orthorhombic ScSbTe3(001) surface (space group Pnma) (Te termination above Sb, from the bulk band edges) was studied in r²SCAN+rVV10, where its ionization energy equals 5.1 eV.

Within r²SCAN, the (100) surface of Na2Al2Si3O10·2H2O (space group Fdd2) (ending in half a plane of O over SiOH, half a plane of O and O, from the bulk band edges) is found to have an ionization energy of 7.4 eV.

tetragonal SnGa2Te(110) surface (space group I-42d) (half a plane of SnGa2Te termination above SnGa2Te and SnGa2Te, from the bulk band edges) was studied in HSE06, where its ionization energy equals 4.8 eV.

Within r²SCAN, triclinic V2CuO6(101) surface (space group P-1) (O termination above 2 O, from the bulk band edges) is found to have an ionization energy of 7.5 eV.

Within HSE06, orthorhombic TaTlS3(001) surface (space group Pnma) (S termination above Tl, from the bulk band edges) is found to have an ionization energy of 5.8 eV.

Within HSE06, the (110) surface of Ag2In2Se3S (space group C2) (ending in Ag over Se, Ag and Se, from the bulk band edges) is found to have an ionization energy of 6.0 eV.

Within HSE06, triclinic Ge7Si9(10-4) surface (space group P1) (Ge3Si5 termination above Ge4Si4, from the bulk band edges) is found to have an ionization energy of 5.1 eV.

Within r²SCAN, monoclinic ScCu2O4(11-1) surface (space group C2/c) (O termination above ScO, from the bulk band edges) is found to have an ionization energy of 5.5 eV.

Within r²SCAN+rVV10, CsCl-type BaTe(100) surface (half a plane of Te termination above Ba, from the bulk band edges) is found to have an ionization energy of 5.8 eV. Measurements on BaTe (cubic, Fm-3m) find an ionisation energy of 4.8 eV (298 K, photoelectric threshold).

Within HSE06, tetragonal Cd2HgMgS4(110) surface (space group I-42m) (MgHgS2 termination above Cd2S2, from the bulk band edges) is found to have an ionization energy of 6.7 eV.

tetragonal Cd4TeSeS2(001) surface (space group I-42m) (half a plane of Cd termination above 2 S, from the bulk band edges) was studied in r²SCAN+rVV10, where its ionization energy equals 5.7 eV.

Within r²SCAN+rVV10, the (110) surface of HfSe3 (space group Cmcm) (ending in Se over Se and Hf, from the bulk band edges) is found to have an ionization energy of 5.1 eV.

Within r²SCAN+rVV10, tetragonal AlPS4(001) surface (space group P-42c) (2 S termination above AlP, from the bulk band edges) is found to have an ionization energy of 6.4 eV.

Within HSE06, tetragonal Zr3Ba4O10(100) surface (space group I4/mmm) (Zr3Ba4O10 termination above Zr3Ba4O10, from the bulk band edges) is found to have an ionization energy of 5.3 eV.

Within r²SCAN, Tutton salt Tl2Cu(SeO4)2·6H2O(010) surface (O termination above H, from the bulk band edges) is found to have an ionization energy of 6.1 eV.

Within r²SCAN+rVV10, the (112) surface of SrBiSe2F (space group P4/nmm) (ending in SrSe over Bi, from the bulk band edges) is found to have an ionization energy of 4.8 eV.